DFT results

## ZrFe6Ge4 (space group R-3m), (0001) surface, ending in Ge over 3 Fe
r2SCAN results
specific surface energy: 1.6 J/m^2

## cubic YbCd (space group Pm-3m), (100) surface plane, outermost layer half a plane of Cd, subsurface Yb
r2SCAN results
specific surface energy: 1.1 J/m^2

## Au2Sb3Xe2F19 (space group P-1), (11-1) surface, ending in F over F and F
r²SCAN+rVV10 results
specific surface energy: 0.2 J/m^2

## Ba2ZnSb2 (space group Ibam), (130) surface, ending in Ba over Sb and BaSb
r²SCAN+rVV10 results
specific surface energy: 0.6 J/m^2